Calculated properties

compound	symmetry	case	theory	remark	result
NbW2Mo8	C2/m	neutral interstitial C, 33-atom cell, from the pure elements	HSE06	doubtful: it includes the strain energy of another functional's geometry	defect formation energy 1.1 eV
Cr2Pd9Sb	P4/mmm	-	PBEsol+DMFT	-	max. long-lived d moment (PM state) 4.288 μB; instantaneous d-shell moment (maximum over sites) 4.384 μB
Ti3NbN	R-3m	-	GGA-PBEsol	-	mean density of states in a window of roughly ±0.4 eV centred on EF 0.682 states/eV per atom
KSO4	P-1	neutral K vacancy, 24-atom cell	r²SCAN+D3(BJ)	-	total spin moment per cell 1 μB; largest local spin magnetic moment μ_spin 0.354 μB
TaRh	P2/m	(0 0 1) face, 4.5 Å film	GGA-PBEsol	-	vacuum work function 4.7 eV
HfRhPtZn	I-4m2	Au incorporated on the Pt sublattice, 1 in 8	r²SCAN+rVV10	-	mean density of states in a window of roughly ±0.4 eV centred on EF 0.299 states/eV per atom
ZrMoSi	Pnma	-	r²SCAN+SOC	doubtful: it includes the strain energy of another functional's geometry	formation energy -0.8 eV per atom
Fe2PtPdNi2	P4/mmm	-	HISS	-	net magnetization 1.5 μ_B/atom